{"formula": "MnNbZn4", "sg": "F-43m", "xc": "PET-OMat-S (machine-learned potential)", "polycrystalline shear modulus in the Voigt-Reuss-Hill approximation [GPa]": 60.58, "E_Hill [GPa]": 151.0, "elastic stiffness constant C11 [GPa]": 175.9, "elastic stiffness constant C12 [GPa]": 60.94, "elastic stiffness constant C44 [GPa]": 62.76, "Poisson's ratio ν_H in the Hill approximation": 0.246}